Calculated properties

* tetragonal LiAg6Cd (P4/mmm): PBEsol (remark: doubtful) volume 16.6 Å³ per atom
* orthorhombic Mg5CuO6 (Cmmm), at 5 GPa: r2SCAN net magnetic moment 0.08 μB per atom